[r2SCAN] Sc6Ga2C (Fm-3m): magnetisation = 0.074 T, spin polarisation at Fermi level = 25 %
[r²SCAN+U] Ba₄LaCrTi₄O₁₅ (Cmmm): electrons per atom (filled shells, Ba 5p) = 5.9, band centre from the valence band top (filled shells, Ba 5p) = -10.74 eV, electrons per atom (filled shells, La 5d) = 1.1, band centre from the valence band top (filled shells, La 5d) = -3.22 eV, electrons per atom (filled shells, La 4f) = 0.2, band centre from the valence band top (filled shells, La 4f) = -2.18 eV
[r²SCAN+U] MnAu₂F₈ (P2₁/c): electron density of states mass = 6.5 m_e, effective density of conduction states at 300 K = 4.2e+20 per cm³, distance to the next conduction band of its spin = 0.00 eV, hole mass = 33 m_e, hole density of states mass = 14 m_e, effective density of valence states at 300 K = 1.3e+21 per cm³
[r2SCAN] La₅RhSn₂ (Pbam): states at the Fermi level = 0.87 per eV per atom
[HSE06] Sr₃MgIrO₆ (R-3c): computed band gap = 1.37 eV
[r²SCAN+rVV10] Zn₂TeSe (P3m1): bulk over shear modulus = 2.22, longitudinal sound speed = 4.10 km/s, transverse sound speed = 2.18 km/s, mean sound speed = 2.43 km/s, Debye temperature = 247 K, minimum lattice thermal conductivity = 0.55 W/(m K)
[r2SCAN] TiFeNiIr (Pmmm): interband ε2 (3 eV) = 23, interband ε2 (5 eV) = 7.7
[r2SCAN] Hf₃Cu₂ (I4/mmm): electrons per atom (filled shells, Hf 5d) = 3.1, band centre from the Fermi level (filled shells, Hf 5d) = -1.79 eV, electrons per atom (filled shells, Cu 3d) = 9.7, band centre from the Fermi level (filled shells, Cu 3d) = -3.55 eV
[r²SCAN+rVV10] Bi2Ge3Te6 (R-3m): hole mass (in the ab plane) = 0.16 m_e, hole mass (along c) = 0.40 m_e
[r²SCAN shifted to the HSE06 gap] AgInCr2O8·2H2O (P-1): onset of direct absorption at 1 per μm = 2.89 eV, computed onset above band gap = 0.12 eV, onset of direct absorption at 10 per μm = 3.06 eV, direct absorption at 589 nm = 0.00 per μm, efficiency of an ideal solar cell 0.5 μm thick by direct absorption = 5.7 %
[r2SCAN] Mn₃FeN₃ (P6₃/mmc): states at the Fermi level = 0.33 per eV per atom
[r²SCAN+rVV10] KBeSbSe₃ (P2₁/m): electron effective mass = 0.80 electron masses
[r²SCAN+rVV10] C₆H₁₁BrO₂ (P2₁/c): distance to the next valence band = 0.00 eV
[r2SCAN] TbNiZn (P-62m): colour CIELAB (L*) = 79, colour CIELAB (a*) = 2, colour CIELAB (b*) = -2, colour CIELAB (C*) = 3
[r2SCAN] Zr₃Tc₂Cu (P4/mmm): states at the Fermi level per eV per atom of its element (Zr 4d) = 0.80, states at the Fermi level per eV per atom of its element (Tc 4d) = 0.42, states at the Fermi level per eV per atom of its element (Cu 3d) = 0.26
[r2SCAN] BaZnCr₂O₈ (R-3): gap slope with pressure = -5.3 meV/GPa, computed gap slope with log volume = 0.29 eV, computed least direct gap slope with log volume = 0.32 eV, hydrostatic bulk modulus = 54.4 GPa
[r2SCAN] PdCu₉Au₂ (P4/mmm): plasma frequency = 6.25 eV, rms Fermi velocity = 9.53 ×10⁵ m/s, resistivity times mean free path = 12.8 ×10⁻¹⁶ Ω m², lowest plasma frequency = 6.06 eV, highest plasma frequency = 6.34 eV, resistivity times mean free path along best axis = 12.2 ×10⁻¹⁶ Ω m²
[r2SCAN] Ti₃Ni₅ (P4/mmm): elastic constant (C11) = 226 GPa, elastic constant (C12) = 197 GPa, elastic constant (C13) = 131 GPa, elastic constant (C33) = 309 GPa, elastic constant (C44) = 69.5 GPa, elastic constant (C66) = 120 GPa
[r2SCAN] Ti5B2P (I4/mcm): formation energy = -0.86 eV per atom
[r2SCAN] La₅RuSn₂ (Pbam): unscreened plasma energy of free electrons = 1.99 eV, least unscreened plasma energy over polarisations = 1.80 eV, lowest plasmon = 12.05 eV, sunlight absorbed by an opaque piece = 49 %, daylight through a 10 nm film = 26 %, width of hyperbolic range = 0.00 eV
[r2SCAN] Ba₂CdRuO₆ (C2/m): states at the Fermi level per eV per atom of its element (Ba 5d) = 0.13, states at the Fermi level per eV per atom of its element (Cd 4d) = 0.021, states at the Fermi level per eV per atom of its element (Ru 4d) = 2.83, states at the Fermi level per eV per atom of its element (O 2p) = 0.69
[r²SCAN shifted to the HSE06 gap] AuO(OH) (P-1): refractive index at 589 nm (at 12° from b) = 2.18, refractive index at 589 nm (at 25° from a) = 2.33, refractive index at 589 nm (at 17° from c) = 2.56
[r2SCAN] CaPd₄Ga₂ (P4₂/mnm): mean Bader basin volume (Ca) = 13.6 Å³, mean Bader basin volume (Pd) = 19.2 Å³, mean Bader basin volume (Ga) = 14.8 Å³
[r²SCAN+rVV10 shifted to the HSE06 gap] C12H11ClO4S (P-1): refractive index at long wavelengths = 1.75, electronic permittivity = 3.06, refractive index at 589 nm = 1.79, birefringence at long wavelengths = 0.307, birefringence at 589 nm = 0.352, Abbe number = 25